Relaxed structures from a DFT study of HfCp(NMe2)3 adsorbed on a free monolayer of MoS2, with one top S in 16 missing

They can include metastable forms and reference structures, such as a clean host or a free molecule. Learned potentials proposed many of the starting structures, and made any amorphous part.

A slab (C11H23HfMo16N3S31), relaxed in r2SCAN+rVV10 with the first atom held:
85
Lattice="12.6927 0 0 -6.3464 10.9922 0 0 0 27" pbc="T T F"
S 1.587 0.916 5.052
S 11.073 0.916 5.047
S 3.159 9.196 5.05
S 6.332 9.177 5.003
S 4.745 0.936 5.101
S 7.909 0.935 5.098
S -0.018 3.68 5.076
S 3.163 3.675 5.09
S 6.329 3.678 5.099
S 9.491 3.679 5.087
S -1.609 6.433 5.078
S 1.569 6.429 5.078
S 4.764 6.425 5.052
S 7.891 6.428 5.055
S -3.196 9.199 5.054
S -0.018 9.187 5.09
Mo -0.018 1.817 6.604
Mo 3.15 1.839 6.645
Mo 9.505 1.84 6.639
Mo -1.611 4.595 6.632
Mo 1.572 4.593 6.635
Mo 4.748 4.606 6.641
Mo 7.908 4.608 6.644
Mo -3.219 7.362 6.612
Mo -0.019 7.35 6.635
Mo 3.18 7.359 6.609
Mo 6.324 7.402 6.571
Mo -4.821 10.067 6.571
Mo -1.614 10.095 6.644
Mo 1.58 10.094 6.642
Mo 4.786 10.061 6.564
Mo 6.329 1.85 6.659
S 11.13 0.861 8.149
S 1.521 0.861 8.162
S 4.732 0.928 8.209
S 7.927 0.928 8.207
S -0.022 3.658 8.172
S 3.154 3.684 8.196
S 6.328 3.694 8.208
S 9.505 3.682 8.196
S -1.625 6.439 8.175
S 1.586 6.439 8.175
S 4.777 6.499 8.163
S 7.873 6.504 8.164
S -3.269 9.178 8.166
S -0.016 9.174 8.197
S 3.237 9.173 8.162
H 7.224 8.829 9.919
H 6.081 10.171 9.999
H 5.496 8.501 10.115
C 6.307 9.185 10.417
H 1.743 2.671 10.501
H 2.878 0.529 10.679
H 11.225 2.215 10.769
H 3.73 10.778 10.788
C 10.901 1.671 11.644
C 1.474 2.597 11.567
C 10.3 0.394 11.652
C 2.606 0.519 11.748
H 0.545 3.144 11.72
N 6.475 9.251 11.845
H 7.76 7.582 11.947
N 1.351 1.219 11.978
H 2.272 3.11 12.124
H -3.806 10.466 12.062
H 6.052 7.208 12.204
H 3.435 0.992 12.296
C 6.83 7.964 12.397
Hf 12.553 0.07 12.773
C 10.054 0.036 13.001
C 11.028 2.105 12.988
H -1.236 3.039 13.318
H 3.257 10.105 13.334
H 6.981 8.036 13.475
C 10.495 1.099 13.825
H 2.315 0.753 14.602
N -5.81 10.635 14.642
H 10.453 1.126 14.903
H 5.188 9.455 15.058
C 1.727 0.148 15.293
C 6.082 9.846 15.554
H -3.984 10.319 15.657
H 6.644 8.981 15.936
H 1.477 0.773 16.164
H 5.752 10.431 16.427

A slab (C11H23HfMo16N3S31), relaxed in r2SCAN+rVV10 with the first atom held:
85
Lattice="12.6927 0 0 -6.3464 10.9922 0 0 0 27" pbc="T T F"
S 1.587 0.916 5.052
S -3.191 9.198 5.049
S 3.161 9.2 5.049
S 6.331 9.178 4.999
S 4.751 0.935 5.104
S 7.914 0.936 5.104
S 11.074 0.916 5.053
S -0.013 3.674 5.077
S 3.17 3.675 5.092
S 6.333 3.676 5.106
S 9.493 3.672 5.093
S -1.601 6.427 5.073
S 1.574 6.428 5.075
S 4.768 6.423 5.051
S 7.899 6.422 5.051
S -0.016 9.188 5.091
Mo -0.017 1.814 6.609
Mo 3.155 1.838 6.644
Mo 9.511 1.836 6.648
Mo -1.604 4.591 6.631
Mo 1.577 4.592 6.634
Mo 4.752 4.607 6.647
Mo 7.913 4.607 6.648
Mo -0.014 7.348 6.631
Mo -3.21 7.361 6.605
Mo 3.184 7.362 6.605
Mo 6.332 7.402 6.565
Mo -4.817 10.06 6.564
Mo -1.614 10.092 6.647
Mo 1.582 10.093 6.645
Mo 4.788 10.062 6.567
Mo 6.332 1.849 6.666
S 1.53 0.858 8.157
S 4.733 0.925 8.213
S 7.93 0.924 8.213
S 11.137 0.854 8.166
S -0.015 3.656 8.174
S 3.155 3.683 8.199
S 6.332 3.695 8.214
S 9.511 3.683 8.2
S -1.615 6.434 8.167
S 1.592 6.44 8.172
S 4.782 6.508 8.16
S 7.885 6.509 8.16
S -3.275 9.171 8.163
S -0.016 9.169 8.2
S 3.238 9.173 8.161
H 6.244 8.697 9.679
H -2.778 7.509 10.429
H 6.544 6.264 10.632
C 5.895 9.15 10.596
H -5.416 10.882 10.826
H -2.798 9.928 11.02
H 4.207 7.831 11.209
C 6.44 10.311 11.2
H 7.04 4.762 11.409
H 5.328 5.227 11.396
C 4.822 8.698 11.401
C 6.354 5.619 11.495
H -3.614 6.361 11.495
C -3.041 7.29 11.478
H -2.089 7.115 12.005
N -3.785 8.372 12.071
C -3.022 9.598 12.051
C 5.716 10.566 12.382
C 4.72 9.566 12.512
H -2.055 9.475 12.563
H -3.56 10.407 12.554
N 6.548 6.339 12.736
Hf 6.945 8.334 12.702
H 12.248 0.38 13.075
H 4.005 9.478 13.317
H 6.962 4.628 13.903
H 5.257 5.098 13.86
C 6.284 5.494 13.88
H -3.956 7.54 14.692
N 7.063 8.831 14.675
H 6.411 6.053 14.808
H 5.482 10.147 15.095
C -4.51 8.202 15.363
C 6.335 9.682 15.586
H -3.802 8.951 15.749
H -5.717 10.482 15.99
H 7.838 7.603 16.218
H 5.958 9.112 16.448
